First-principles data

Task: estimate the transition-state theory on r²SCAN+rVV10 result for the reaction P-O + NH3 → P-NH2 + H-O of one molecule with one P-O bond in phosphosilicate glass with one P to eight Si (modelled as Si32P4O74) (at one 1.58 Å bond picked for a low product, with the attacked P bonded to 4 O, and the leaving O to 1 P and 1 Si at an angle of 147° to the bond) (remark: not checked against measurements; the glass is a bond-switching model; other bonds change too; may be several orders of magnitude too high; the highest of 2 saddles; the H passes by way of another atom; includes the molecule's move from another atom, where it may react more easily; a higher saddle may lie on the way; no tunnelling or back reaction).
Answer: log10 of the rate constant in s⁻¹ (once the molecule is beside the bond, 25 °C) -11.5

Q: What does r2SCAN give for an extra Mo atom in amorphous SiO2 (charge 0, mean over cells' lowest sites) (remark: a learned potential made the glass)?
A: The Bader charge of Mo is 1.01 e and the net spin moment is 4 μB.

Task: estimate the ωB97X-D3(BJ) result for gaseous Zr(OiPr)3⁻ (singlet, anion of: triisopropoxozirconium).
Answer: zero-point energy 7.965 eV

Task: estimate the ωB97M-V//ωB97X-D3(BJ) result for the gas-phase protolysis Rh(CH2CHCH2)3 + HN(CH3)2 → Rh(CH2CHCH2)2(N(CH3)2) + CH3CHCH2 (remark: this method missed its lab check on transition metals' reaction enthalpies).
Answer: reaction enthalpy at 298 K 80.6 kJ/mol, Gibbs energy of reaction at 100 °C and 1 bar 74.2 kJ/mol, Gibbs energy of reaction at 200 °C and 1 bar 72.9 kJ/mol, Gibbs energy of reaction at 300 °C and 1 bar 71.6 kJ/mol and Gibbs energy of reaction at 400 °C and 1 bar 70.4 kJ/mol

Q: What does transition-state theory on optB88-vdW//r²SCAN+rVV10 give for the reaction N-H* + PCl3 → N-PCl2* + HCl on a-Si₃N₄ with 4.3 NH₂/nm² and 4.3 NH/nm² (cell footprint 1.16 nm², gas pressure set to 10 Pa) (remark: r2SCAN+rVV10 missed its lab check on sticking probabilities; its edge-sharing tetrahedra may be unusually reactive; one patch of a glass that a learned potential made; the adsorbed molecule has a nearly broken bond; the slab has a lower form)?
A: The Arrhenius activation energy of the reaction from the adsorbed state (250 °C) is 0.31 eV and the log10 of the rate constant of the reaction from the adsorbed state in s⁻¹ (250 °C) is 9.4.

Task: estimate the r²SCAN on r²SCAN+rVV10 geometries result for a surface O atom (bonded to H and Si, and to Sn of the adsorbate; donating an H bond to O; 0.3 Å below the adsorbate-free surface's top heavy atom) beside intact adsorbed Sn(OMe)4 on hydroxylated α-cristobalite SiO₂(101) (single silanols, 4.9 OH/nm²) (surface coverage 0.61 nm⁻²).
Answer: Bader charge of O (ground state) -1.47 e and Bader charge of O (with the core hole, counting its charge) -0.89 e

Q: What does LAK on r²SCAN geometries give for an O atom (bonded to 2 In and 1 Ga; 2.85 Å from the defect) at an O vacancy holding two H (charge +2; as one H on metal and a hydroxyl; the missing O was bonded to 1 In, 1 Ga and 1 Zn; nearest metals Ga at 1.8 Å, In at 2.4 Å, Zn at 2.5 Å, Zn at 3.0 Å and Ga at 3.6 Å) in amorphous InGaZnO₄ (a-InGaZnO₄) (remark: such values missed their lab check; a learned potential made the glass)?
A: The quadrupole coupling C_Q of ¹⁷O is 4.20 MHz.

Q: What does ωB97M(2)//PBE0-D3(BJ) give for the gas-phase reaction AlMe2(CF3) → AlMe(CF3) + Me (remark: not checked against measurements)?
A: The bond dissociation enthalpy at 298 K is 355.3 kJ/mol.

Task: estimate the rev-vdW-DF2 result for the reaction Mo((CH3)3CN)2(N(CH3)2)2(NH)* → Mo((CH3)3CN)2(N(CH3)2)2* + NH* on Mo/N-terminated β-Mo2N(001) (remark: this method puts whole depositions too far uphill).
Answer: reaction energy (each species adsorbed separately) -1.46 eV

Task: estimate the PW6B95-D3(BJ)//ωB97X-D3(BJ) result for the product complex of the gas-phase ligand exchange Rh(C2H4)2(acac) + BH3 → RhH(C2H4)2 + BH2OC(CH3)(CHC(CH3)(O)) (singlet; acac: acetylacetonate) (remark: not checked against measurements).
Answer: enthalpy at 298 K relative to the separated reactants -120.0 kJ/mol

Task: estimate the B3LYP-D4/C-PCM with no outer waters result for the [SeO₃]²⁻ dianion in the aqueous phase (trig. pyramidal, 2S + 1 = 1).
Answer: zero-point energy 18.8 kJ/mol, harmonic wavenumber of the symmetric stretch of the bonds to Se 755 cm-1 and coordination number of Se 3

Q: What does PBEsol + non-self-consistent spin-orbit coupling on rescaled r²SCAN geometries give for a free-standing 4.02 nm thick (110) film of IrAl (Pm-3m) (19-monolayer film, J ∥ [1-10], 300 K) (remark: not checked against measurements)?
A: The ballistic conductance per width is 12.8 G₀/nm, the ballistic conductance per cross-sectional area is 0.247 ×10¹⁵ S/m², the ratio to the bulk's ballistic conductance per area is 0.806 and the ratio to the bulk's conductivity (at the same constant relaxation time) is 0.616.

Task: estimate the ωB97M-V//ωB97X-D3(BJ) result for the gas-phase dissociation SiH3(NsBu2)⁺ → SiH2(NsBu2)⁺ + H (remark: not checked against measurements).
Answer: dissociation energy at 0 K 2.05 eV

Task: estimate the rev-vdW-DF2 result for the surface reaction Rh(CH₂CHCHCH₂)* + O* = Rh* + CH₂CHCHCH₂O* on the (211) facet of Rh (remark: the saddle is only one stage's, and another may be higher; DFT didn't follow the whole path).
Answer: Rh-C distance in the transition state (breaking bond) 2.34 Å, C-O distance in the transition state (forming bond) 2.00 Å, magnitude of the transition state's imaginary frequency (rigid slab) 426 cm-1, net Bader charge on the adsorbate in the transition state -0.58 e and zero-point correction to the forward barrier -0.03 eV

Task: estimate the r²SCAN + T-matrix and Boltzmann transport result for the point defect Er_Si in silicon-I (defect charge +1, Er in a relaxed off-site position, scattering by free carriers excluded) (remark: this method missed its lab check on dopants that give free carriers; rough, as it's largely extrapolated to long waves; rough, as its electronic state depends on the k-points; sensitive to a small gap between the defect's levels).
Answer: lattice thermal conductivity at 300 K (1e21 defects/cm³) 12.5 W/(m K)

Task: estimate the HSE06 on r²SCAN+rVV10 geometries result for polar orthorhombic (Pca21) HfO2 with Sr on 3.12% of the cation sites and compensating vacancies on 1.56% of the O sites (clamped to the polar phase's (111) plane at +2% biaxial strain, in its own lowest orientation, one quasi-random Hf31SrO63 cell) (remark: not checked against measurements).
Answer: energy relative to the polar Pca21 film 0.0 meV per formula unit

Q: What does HSE06 (partly with r²SCAN force constants) + T-matrix and Boltzmann transport give for Ni on C's site in C (Fd-3m) (charge +1, 1 unpaired electron, no free-carrier scattering, 1e20 defects/cm³) (remark: the same calculation in r2SCAN missed its lab check on dopants that give free carriers; leaves out scattering by the defect's spin or reorientation; rough, as its spin state depends on the k-points; rough, as a distortion around the defect is nearly unstable)?
A: The lattice thermal conductivity at 300 K (with only the defect's mass change) is 731 W/(m K) and the lattice thermal conductivity at 300 K (with only the defect's force-constant change) is 377 W/(m K).

Task: estimate the LAK result for Hf₂Al₃ (Fdd2) (relaxed using the r2SCAN functional, c the shortest axis and b the longest).
Answer: mean Fermi velocity 4.68 ×10⁵ m/s

Task: estimate the RPBE//r²SCAN+rVV10 result for the removal of one surface atom as Cu(g) on clean Cu(100) surface after uptake of 15.8 N atoms/nm² (periodic surface cell, 1.01 nm² in area) (remark: not checked against measurements; a rebuilt layer, which a real surface needn't reach; an upper bound).
Answer: removal energy (at the easiest site found, with any ligands taken from the surface) 3.32 eV

Q: What does CCSD(T)//ωB97X-D3(BJ) give for the gas-phase dissociation RuMeCl2 → RuMeCl + Cl (remark: not checked against measurements; a ground state's spin is unsure)?
A: The bond dissociation energy at 0 K is 3.62 eV.

Q: What does LAK on r²SCAN geometries give for an In atom (bonded to 5 O at 2.08 to 2.28 Å) (the lower in coupling of 2 such) in amorphous In-Zn oxide (In:Zn = 5:1) (defect-free, quenched sample 1) (remark: such values missed their lab check, which had only other elements; a learned potential made the glass)?
A: The quadrupole coupling C_Q of ¹¹⁵In is -265 MHz.

Q: What does HSE06 at r²SCAN's lattice give for interstitial H in rutile TiO2 (P42/mnm) (charge +1, Cs symmetry, local vibrational mode: the 2nd highest of 2, a bend or wag of H across its bond to O) (remark: the perfect host has unstable modes in r2SCAN)?
A: The harmonic wavenumber is 1065 cm-1.

Task: estimate the r²SCAN-D4//ωB97X-D3(BJ) result for the ionizing electron–Ru(CO)₂(PH₃) collision in the gas phase that yields the Ru(CO)₂ cation, a neutral PH₃ fragment and 2 free electrons (remark: not checked against measurements).
Answer: thermochemical threshold energy at 0 K 9.04 eV

Q: What does r2SCAN give for the coincidence interface of Al-terminated θ-CuAl2(001) with Ti(0001) (3:15 surface unit cells, twist angle 15°, in-plane strain in Ti of 0.1% and -3.6%) (remark: not checked against measurements; an idealized interface; the partner is strained, as a thick film wouldn't be; the partner has distorted; the interface was relaxed in a higher electronic state; its electronic or magnetic state is unsure)?
A: The work of cleaving inside the CuAl2, leaving its interfacial layer attached is 2.17 J/m².